| Compound | Symmetry | Case | Theory | Remark | Result |
|---|---|---|---|---|---|
| Mo(C2H5)I3* + H* → MoI3* + C2H6* on Mo(110) | - | - | optB88-vdW//rev-vdW-DF2 | the same calculation in rev-vdW-DF2 missed its lab check; further bonds break past the saddle | Ea relative to separately adsorbed reactants 0.89 eV |
| wurtzite ZnO | P63mc | F on O's site next to a vacancy of O, charge +1, Cs symmetry | PBEsol at r²SCAN's lattice | - | average F–Zn bond length over 3 bonds to the defect F 2.150 Å |